First-principles data

At the HSE06 hybrid DFT level, AgAl6 (I4/mmm) shows a DOS within ~0.2 eV of E_F of 0.292 states/eV per atom. According to HSE06 hybrid DFT, a (110)-oriented film of HfTi2Se (thickness t ≈ 10 Å (ordered-cell indices)) has a DOS within ~0.2 eV of E_F of 0.417 states/eV per atom.